## BN (space group Fmm2), nanosheet, 3 layers
revPBE results
E_vac − E_VBM: 5.6 eV

## BiSb3Te6, nanosheet
PBEsol+D3(BJ) results
remark: doubtful
E_vac − E_VBM: 4.1 eV

## rhombohedral Sb2Te3 (space group R-3m), nanosheet, 2 layers
r2SCAN+D4 results
E_vac − E_VBM: 4.9 eV

## Sn2SeTe (space group R-3m), (11-20) face, 8.7 Å film
GGA-PBEsol results
E_vac − E_VBM: 4.5 eV

## trirutile-type MgTa2O6, (0 0 1) face, 9.2 Å film
HSE06@PBE results
E_vac − E_VBM: 8.9 eV

## PbSnO2 (space group Imma), nanosheet, 1 layer
LDA results
E_vac − E_VBM: 4.9 eV

## Ga2AlP3 (space group I-4m2), (1 0 0) face, 7.7 Å film
PBE+D3 results
E_vac − E_VBM: 5.5 eV

## WO2 (space group R3m), sheet, 2 layers
HSE06@PBE results
E_vac − E_VBM: 6.6 eV

## InTe, nanosheet
GGA-PBE results
E_vac − E_VBM: 5.4 eV

## In2GaAlN4 (space group P3m1), (11-20) face, 8.4 Å film
HSE06@PBE results
E_vac − E_VBM: 6.1 eV

## ZnPS3 (space group C2/m), sheet, 3 layers
r2SCAN+D3(BJ) results
E_vac − E_VBM: 6.3 eV

## PbSnS2 (space group Amm2), (0 1 0) face, 10.3 Å film
rev-vdW-DF2 results
E_vac − E_VBM: 5.1 eV

## GaAlN2 (space group P3m1), (11-20) surface, 4.8 Å film
LDA results
E_vac − E_VBM: 5.7 eV

## GeSiO4 (space group C2221), (110) surface, 5.0 Å film
revTPSS results
E_vac − E_VBM: 8.5 eV

## Si, (1 1 1) face, 6.3 Å film, hydrogen-capped
LDA results
E_vac − E_VBM: 5.0 eV

## InGaSSe (space group R3m), nanosheet, 3 layers
PBE+D3(BJ) results
remark: doubtful
E_vac − E_VBM: 6.2 eV

## AuInTe2 (space group R3m), (11-20) face, 6.8 Å film
GGA-PBE results
E_vac − E_VBM: 4.5 eV

## B4 MgO, (10-10) face, 11.4 Å film
PBEsol+D3(BJ) results
E_vac − E_VBM: 5.5 eV
observed: MgO (Fm-3m): ionisation energy = 6.7 eV (MIES)

## 2H-WTe2, nanosheet, 4 layers
HSE06@PBE results
E_vac − E_VBM: 4.7 eV

## monoclinic ZrO2, (0 1 0) face, 7.8 Å film
GGA-PBE results
E_vac − E_VBM: 3.7 eV

## Sr2MgWO6 (space group I4/m), (100) surface, 11.1 Å film
GGA-PBEsol results
E_vac − E_VBM: 5.5 eV

## Al5GaAs6 (space group P31m), (10-10) face, 12.1 Å film
GGA-PBE results
E_vac − E_VBM: 5.3 eV

## LiSbO2 (space group P4mm), sheet, 4 layers
HSE06@PBE results
remark: doubtful
E_vac − E_VBM: 5.5 eV

## MgHg2S3 (space group P3m1), (11-20) surface, 6.2 Å film
PBEsol+D3(BJ) results
E_vac − E_VBM: 5.8 eV

## SnSiO4 (space group P21), (1 0 0) face, 9.3 Å film
GGA-PBE results
E_vac − E_VBM: 8.1 eV

## RbInTe2, (101) film, about 8 Å thick
TPSS results
E_vac − E_VBM: 4.6 eV

## θ-Al2O3 (space group C2/m), (0 0 1) face, 11.0 Å film
r²SCAN results
E_vac − E_VBM: 6.9 eV

## Cd2SiO4 (space group Pbam), (0 1 0) face, 9.7 Å film
GGA-PBE results
E_vac − E_VBM: 5.2 eV

## LiCuO (space group I4/mmm), (1 1 0) face, 12.0 Å film
GGA-PBE results
E_vac − E_VBM: 3.9 eV

## wurtzite BeO (space group P63mc), (11-20) surface, 13.5 Å film
SCAN results
E_vac − E_VBM: 7.7 eV

## SiP, sheet
revTPSS results
E_vac − E_VBM: 5.8 eV

## HfZrO4 (space group Pmmn), (0 1 0) face, 3.6 Å film
LDA results
E_vac − E_VBM: 6.6 eV